First-principles data

| crystal | case | method | remark | ¹⁷O C_Q [MHz] |
|---|---|---|---|---|
| amorphous InGaZnO<sub>4</sub> generated with a cooling rate of 270 K/ps | O atom (bonded to 1 In, 2 Ga and 1 Zn; 3.43 Å from the defect) at interstitial H (charge +1; as a hydroxyl; nearest metals Ga at 2.3 Å, In at 2.5 Å, Ga at 2.5 Å, Zn at 2.6 Å and Ga at 2.7 Å) | HSE06 on r²SCAN geometries | such values missed their lab check; a learned potential made the glass | 2.98 |